Computed values

Formula  Case  Theory  Remark  Shortest bond length Mo-Mo [Å]  Longest bond length Mo-Mo [Å]  Bond length Mo-C (to the adsorbate) [Å]  Bond length Mo-Al (to the adsorbate) [Å]
bare Mo(110)  surface Mo atom (bonded to 10 Mo, and to C and Al of the adsorbate; 0.1 Å above the adsorbate-free surface's top heavy atom) beside reacted AlEt3 (split into C4H10Al (on Mo) and C2H5 (on Mo)), coverage 0.89 per nm²  r²SCAN+rVV10  other products may be lower  2.65  3.22  2.49  2.64